Computed values

- gaseous AlH2(vinyl), name: dihydrido(vinyl)aluminium: ωB97M-V//ωB97X-D3(BJ) Al 3p share of the extra electron's orbital in the relaxed anion 72 %, Al 3s share of the extra electron's orbital in the relaxed anion 10 %, C 2p share of the extra electron's orbital in the relaxed anion 9 %, share of the extra electron's orbital in the relaxed anion that lies outside the free atoms' occupied shells 4 %, root-mean-square radius of the extra electron's orbital in the relaxed anion 2.4 Å
- fluorinated anatase TiO2 (101) slab with 10.3 F atoms per square nanometre, reaction Ti* + F* + SiCl4(g) → TiCl* + SiFCl3(g) at a top Ti atom (originally bonded to 4 O and 2 F), 1.16 nm² cell: rev-vdW-DF2//r2SCAN+rVV10 (remark: not checked against measurements) reaction energy of the ligand's uptake -0.30 eV
- wet-etch step in which HF in water breaks the Si-Ge bond of the SiGe cluster model SiHF2-GeH3, 3 further explicit waters, etchant at 1 mol/L, associative path: DLPNO-CCSD(T)/CBS//B3LYP-D4 plus ωB97M-V/SMD solvation (remark: this method missed its lab check) Gibbs energy of the reactant complex relative to the separated reactants (25 °C) 33.6 kJ/mol, Gibbs energy of the first intermediate relative to the separated reactants (adduct, 25 °C) 25.6 kJ/mol, Gibbs energy of the second transition state relative to the separated reactants (Si-Ge breaks, 25 °C) 70.8 kJ/mol, Gibbs energy of the second intermediate relative to the separated reactants (with the bond broken and a new group on the center, 25 °C) 47.9 kJ/mol, Gibbs energy of the third transition state relative to the separated reactants (2 H transfers, 25 °C) 61.5 kJ/mol, Gibbs energy of the product complex relative to the separated reactants (25 °C) -74.3 kJ/mol
- Cu2O(100) surface bearing 5.6 bridging OH groups per nm², representing the native oxide of copper, reaction AcOH → OAc* + H* (by O-H scission; AcOH = acetic acid), 1.43 nm² cell, gas at 10 Pa: transition-state theory on rev-vdW-DF2//r2SCAN+rVV10 (remark: this method missed its lab check on sticking probabilities; with estimated vibrations) log10 of the rate constant of the reaction from the adsorbed state in s⁻¹ (250 °C) 8.3
- diamond cubic Si in Fd-3m, Te on Si's site, charge +1, 1 unpaired electron, no free-carrier scattering: r2SCAN + T-matrix and Boltzmann transport (remark: this method missed its lab check on dopants that give free carriers; leaves out scattering by the defect's spin or reorientation; rough, as it's largely extrapolated to long waves; sensitive to a small gap between the defect's levels) lattice thermal conductivity at 300 K (1e21 defects/cm³) 19.5 W/(m K)
- am-SiO2 with a surface OH concentration of 4.1 per nm², C atom (in C4H10OSi; bonded to 2 H and 2 C) of the adsorbed product of the step O-H* + O-Si(nPr)(OMe)2* → (O)2Si(nPr)(OMe)* + MeOH (earlier: Si(nPr)(OMe)3 binds at O-H and loses OMe as MeOH), coverage 0.69 per nm²: r2SCAN on r2SCAN+rVV10 geometries (remark: one small patch, and a learned potential made the glass; the surface is metastable, as it has a lower form; the product may have lower forms) Bader charge of C (ground state) 0.07 e, Bader charge of C (with the core hole, counting its charge) -1.08 e, adsorbate's gain of Bader electrons with the core hole (which overstates the charge transfer) 0.07
- step Al(CH3)3I* + Cu* → Al(CH3)2I* + Cu(CH3)* on the Al-terminated (001) facet of the θ phase of CuAl2: rev-vdW-DF2 (remark: this method puts whole depositions too far uphill; the surface itself rearranges) reaction energy (each species adsorbed separately) -0.38 eV
- SiCl4 adsorbed on the clean α-Al2O3(0001) surface, coverage 0.73 per nm², intact: RPBE-D3//r2SCAN+rVV10 (remark: not checked against measurements; at best metastable, as a reacted form is lower in r2SCAN+rVV10) adsorption energy (negative if bound) -0.64 eV
- reaction Al(N(CH3)2)2(Cp)* → Al(N(CH3)2)(Cp)* + N(CH3)2* on Al-terminated Al3Ti(110): rev-vdW-DF2 Al-N distance in the transition state (breaking bond) 2.97 Å, magnitude of the transition state's imaginary frequency (rigid slab) 129 cm-1, net Bader charge on the adsorbate in the transition state -1.47 e, zero-point correction to the forward barrier -0.05 eV
- gas-phase dissociation Bi(OMe)⁺ → Bi + OCH3⁺ (rearranged): ωB97M-V//ωB97X-D3(BJ) (remark: not checked against measurements) dissociation energy at 0 K 1.75 eV
- AlN (aluminium nitride), N antisite on the Al site, charge +3, spin 1/2, about Cs symmetry, nucleus: Al with 4 N at 1.88 to 1.90 Å, 4.6 Å from the atom with the most spin, mean of 2 alike: DD-PBE0 on HSE06 geometries quadrupole coupling eQVzz/h of ²⁷Al 2.01 MHz, net spin on the atom (in its Voronoi cell) 0.004 electrons
- amorphous InGaZnO4, In atom (neighbours O at 2.04, 2.07, 2.08, 2.19 and 2.27 Å; nearest metal Ga at 2.92 Å; 2.31 Å from the defect) at an O vacancy (charge +2; the missing O was bonded to 2 In and 1 Ga; nearest metals In at 2.3 Å, Ga at 2.9 Å, In at 3.0 Å, Ga at 3.7 Å and Ga at 3.8 Å): r2SCAN (remark: not checked against measurements; a learned potential made the glass; without the cell's charged background, about 0.2 eV higher per unit of positive charge; with the core hole its sign may differ) initial-state In 1s binding-energy shift (relative to its element's mean in the defect-free film) 0.04 eV, initial-state In 1s binding-energy shift (relative to the same atom without the defect) 0.54 eV
- β-Si3N4 in P63/m, C on Si's site next to O on N's site, charge +1, Cs symmetry, local vibrational mode: the highest of 3, mainly a stretch of N-C: r2SCAN isotope shift of the harmonic wavenumber (¹³C in place of ¹²C at the defect's C) -30.8 cm-1, isotope shift of the harmonic wavenumber (¹⁵N in place of ¹⁴N at an N 1.38 Å from the defect's C) -9.5 cm-1
- O–Ag pair (neutral atoms, isolated), lowest electronic state found, classical scattering by the repulsive part of the potential, by centre-of-mass energy: scalar-relativistic LDA (remark: not checked against measurements) momentum-transfer cross section (at 100 eV) 2.72 Å², momentum-transfer cross section (at 300 eV) 1.63 Å², momentum-transfer cross section (at 1000 eV) 0.837 Å², momentum-transfer cross section (at 3000 eV) 0.384 Å²
- the gas-phase reaction YBr2 → YBr + Br: PBE0-D3(BJ) Y-Br distance to the leaving ligand in the reactant 2.569 Å, total Wiberg-Mayer bond order to the leaving ligand 1.03, relaxed force constant of the bond that breaks 164 N/m, Bader charge on the leaving ligand in the reactant -0.72 e, electronic dissociation energy to unrelaxed fragments 447 kJ/mol
- clean SrO-terminated (001) surface of tetragonal SrTiO3, etch step CF3I(g) → CF3 (on 1 O and 2 Sr) + I (on 2 Sr) (CF3I breaking its C-I bond), 1.21 nm² cell: r2SCAN+rVV10 zero-point correction to the activation barrier (from the adsorbed state) -0.04 eV, zero-point correction to the transition-state energy (relative to the separated reactants) -0.04 eV, zero-point correction to the adsorption energy before reaction 0 eV, zero-point correction to the reaction energy (from the separated reactants to the product) 0.06 eV
- Al-terminated B20 PtAl(110) with a flat, clean surface, cut with its top layer 0.65 Å above the next (Al/Pt) layer, primitive surface cell: r2SCAN + Boltzmann transport (remark: this method missed its lab check on pure metals; leaves out conduction by topological surface states) diffuseness 1 - p of electron scattering (share of drift momentum lost, 0 if specular) 0.329, added resistivity times thickness per surface of a thick film (averaged over current directions) 22.02 μΩ cm nm, added resistivity times thickness per surface of a thick film (current along [001]) 17.82 μΩ cm nm, added resistivity times thickness per surface of a thick film (current along [1-10]) 26.29 μΩ cm nm, diffuseness 1 - p of electron scattering (share of drift momentum lost, 0 if specular) (before relaxation) 0.329, added resistivity times thickness per surface of a thick film (if it were fully diffuse) 66.98 μΩ cm nm
- MgO (magnesium monoxide), Cu dopant on a Mg site, in the growth that favours it most, with chemical potentials relative to the elements of -0.47 eV for Cu and -4.85 eV for Mg: r2SCAN with HSE06 band edges (remark: not converged with the cell's size; not checked against measurements) formation energy with Fermi level at valence band top (charge +2) -1.42 eV
- CH2CH* ⟶ CH2C* + H* at the Si-terminated (011) facet of PtSi (lattice constants b < a < c): harmonic transition-state theory on rev-vdW-DF2 (remark: this method missed its lab check on barriers; the surface itself rearranges) log10 of the backward rate constant in s⁻¹ (300 °C, per site at unit coverages) 3.3
- SiHCl3 adsorbed on freestanding graphene, coverage 0.77 per nm², intact: RPBE-D3//r2SCAN+rVV10 (remark: not checked against measurements) adsorption energy (negative if bound) -0.35 eV
- HfSi (hafnium monosilicide) in Pnma, no. 62: RPBE (remark: not checked against measurements) Schottky defect formation energy per formula unit (defects far apart) 4.00 eV, antisite pair formation energy (defects far apart) 7.76 eV, Hf Frenkel pair formation energy (defects far apart) 10.93 eV, Si Frenkel pair formation energy (defects far apart) 6.44 eV
- otherwise H-terminated Si(001)-(2×1), reaction PH2* + H* → PH* + H2(g) (elimination from an adsorbed fragment; the group's H leaves with the other site's H) at the two atoms of one dimer (Ge-PH2 and Ge-H), 2.36 nm² cell: HSE06-D3(BJ)//r2SCAN+rVV10 (remark: not checked against measurements; a spin crossing wasn't calculated; the path's product lies well above the lowest) reverse barrier (from the adsorbed products) 0.07 eV
- a-InGaO (In:Ga = 3:1), In atom (with a share of the trapped electrons; neighbours O at 2.15, 2.21, 2.32, 2.44 and 2.62 Å; nearest metal Ga at 2.66 Å; 1.79 Å from the defect) at an O vacancy (charge 0; the missing O was bonded to 3 In and 1 Ga; nearest metals Ga at 1.5 Å, In at 1.8 Å, In at 2.4 Å, In at 3.3 Å and Ga at 3.3 Å): LAK ΔSCF on r2SCAN geometries (remark: not checked against measurements; a learned potential made the glass) core-level In 3d binding-energy shift (relative to its element's mean in the defect-free film) -0.07 eV
- clean amorphous HfO2 surface, etch step CF3I(g) → CF3 (on 1 Hf and 1 O) + I (on 1 Hf) (CF3I breaking its C-I bond), 1.19 nm² cell: HSE06-D3(BJ)//r2SCAN+rVV10 (remark: not checked against measurements; one patch of a glass that a learned potential made) activation barrier (from the adsorbed state) 2.00 eV, transition-state energy (relative to the separated reactants) 1.01 eV, reverse barrier 3.36 eV